Calculated properties

| Compound | Symmetry | Case | Functional | Minimum optical phonon frequency ω_min at the Γ point (imaginary modes negative) [cm⁻¹] |
|---|---|---|---|---|
| stannite Cu2MnSnS4 | #121 | +1% isotropic strain within the (110) plane | PBEsol | 72.61 |